r2SCAN meta-GGA run on Na3TlY2O6 [C2/m] finished: cell volume per atom = 13.7 Å³ per atom
r2SCAN meta-GGA run on AlAu2Zn [C2/m, #12] finished: cell volume per atom = 15.8 Å³ per atom
r2SCAN+rVV10 run on Cr2GaTe6Tl3 [C2/m, #12] finished: cell volume per atom = 28.3 Å³ per atom
r2SCAN+rVV10 run on Bi2Zr [C2/m, #12] finished: cell volume per atom = 27.3 Å³ per atom
r2SCAN meta-GGA run on La3Ru2Zn4 [C2/m, #12] finished: cell volume per atom = 22.1 Å³ per atom
r2SCAN+rVV10 run on Ag2Sb2Sr [P4/nmm, #129] finished: cell volume per atom = 25.7 Å³ per atom
r2SCAN meta-GGA run on CdNa2S4Zr [P2/m, #10] finished: cell volume per atom = 21.0 Å³ per atom
r2SCAN meta-GGA run on LaPd5Sc4 [P4/mmm, #123] finished: cell volume per atom = 19.0 Å³ per atom
r2SCAN meta-GGA run on AuCuSb4 [P21/c, #14] finished: cell volume per atom = 23.8 Å³ per atom
r2SCAN meta-GGA run on Cu2O4Zn [R3m, #160] finished: cell volume per atom = 10.1 Å³ per atom
r2SCAN meta-GGA run on La2Ni3ZnSb4 [P-4m2] finished: cell volume per atom = 21.0 Å³ per atom
r2SCAN meta-GGA run on F6KPbPd [Imma, #74] finished: cell volume per atom = 17.3 Å³ per atom